| Crystal | Symmetry | System | Method | Remark | Result |
|---|---|---|---|---|---|
| In2Si2O7 | C2/m | - | DD-r2SCANH with spin-orbit coupling | - | computed band gap 6.38 eV |
| bismuth gold zirconium oxide Bi16AuZr15O56 | P1 | - | DFT-r2SCAN | - | formation energy -2.47 eV per atom |
| Cs4Li3MgAsTe3 | C2/m | - | HSE06+D3 | - | computed band gap 2.36 eV |
| zirconium niobium oxide ZrNb2O7 | C2/c | - | DFT-r2SCAN | - | net magnetic moment 0.00 μB per atom |
| Ga3AlO6 | P21/m | carriers: electrons | HSE06 with spin-orbit coupling where it matters | - | mean electron effective mass 0.32 electron masses |
| lithium titanium arsenide LiTiAs | P63/mmc | - | DFT-r2SCAN | - | density 4.58 g/cm³; cohesive energy 3.65 eV/atom; states at Fermi level 0.623 per eV per atom |
| zirconium zinc germanide ZrZnGe | Pnma | (001) surface plane | DFT-r2SCAN | - | work function 4.33 eV |
| Pt3Hg2Zn2 intermetallic | C2/m | (001) surface plane | RPBE | relaxed again to a volume 12% larger than its try's | adsorption energy of H by RPBE 0.11 eV; adsorption energy of S by RPBE -0.10 eV; adsorption energy of H less that of S by RPBE 0.21 eV |
| zirconium(II) oxide (ZrO) | C2/m | - | DFT-r2SCAN | - | density 6.52 g/cm³; energy above competing phases 208 meV/atom; cohesive energy 6.96 eV/atom; states at Fermi level 0.18 per eV per atom |
| zirconium molybdenum carbide Zr2Mo3C5 | P-6m2 | - | DFT-r2SCAN | - | net magnetic moment 0.00 μB per atom |
| BiGa(BO3)2 | R-3 | - | DFT-HSE06 | - | computed band gap 5.45 eV |
| strontium metatantalate (SrTa2O6) | I4/mmm | (112) surface plane | DFT-r2SCAN | - | surface energy 1.41 J/m² |
| zirconium digermanide (ZrGe2) | Fddd | - | r2SCAN, from the Fermi surface | - | mean plasma frequency 5.46 eV |
| GaAlGe5O13 | P-1 | - | r2SCAN+rVV10 | - | shear modulus 134 GPa; Young's modulus 339 GPa |
| silver chromium fluoride Ag5CrF8 | Pnnm | - | DFT-r2SCAN | the magnetic order is undecided | net magnetic moment 0.21 μB per atom |
| zinc palladium tantalum oxide Zn7PdTa16O48 | C2/m | - | r2SCANh | - | volume 11.5 Å³ per atom |